Calculated properties

Ni2CuAuTe8 (C2/m) was studied in LDA (remark: doubtful: it includes the strain energy of another functional's geometry), where its alloy formation enthalpy from the P2/m parent compounds NiAuTe4 and NiCuTe4 equals -2.794 meV per atom.